Ba2Zn3In (Fmmm); r2SCAN; dNN(Zn–Zn) 2.67 angstrom; shortest Zn–In distance 2.73 angstrom; shortest Ba–Zn distance 3.48 angstrom
CoNi₃Al₄ (P4/mmm); r2SCAN; site-averaged Co spin moment (incl. induced contributions) 0.58 Bohr magnetons
La4AuIn12 (Im-3m); r2SCAN; occupation n_5d per La atom 2.4; lanthanum 5d band centre (filled states only, Fermi level at zero) -2.20 eV; occupation n_4f per La atom 0.1; lanthanum 4f band centre (filled states only, Fermi level at zero) -1.17 eV; occupation n_5d per Au atom 9.6; gold 5d band centre (filled states only, Fermi level at zero) -5.27 eV
Sc₂TaN₃ (Pnma); r2SCAN; Fermi-level DOS including spin-orbit effects 0.25 per eV per atom; cohesive energy Ec including the spin-orbit interaction 6.87 eV/atom
C22H24N6O12Zn2 (P-1); r²SCAN+rVV10; ratio of bulk modulus to shear modulus 2.35; longitudinal wave speed cL 4.46 km/s; transverse sound velocity 2.33 km/s; mean acoustic wave velocity 2.60 km/s; TD 371 K; κL,min 1.2 W m-1 K-1
Y₆MgSe₈ (Fm3̄m); r²SCAN+rVV10; average interband ε₂ between 800 and 2500 nm 1.4
Zr₂PdPtCu₂Al₂ (P4̄m2); r2SCAN; density of states at the Fermi level 0.37 per eV per atom
SmCu4Al8 (I4/mmm); r2SCAN; formation enthalpy -0.3 eV/atom